Simulation summary

At the PBEsol+D3 level, HMg2N in R-3m, rhombohedral (remark: doubtful: it includes the strain energy of another functional's geometry) shows an E_f of -0.58 eV atom⁻¹.
At the SCAN+rVV10 level, Mg2O3Zn in I4/mmm, tetragonal shows an average volume per atom of 9.3 Å^3/atom.